Task: estimate the r2SCAN+rVV10 result for the monoclinic ZnTeO4(111) surface (space group P21/c, monoclinic).
Answer: surface formation energy 1.38 J/m2

Q: What does r2SCAN give for monoclinic Zn2Na2O3 (space group P21/c, monoclinic)?
A: The compression modulus is 82 GPa.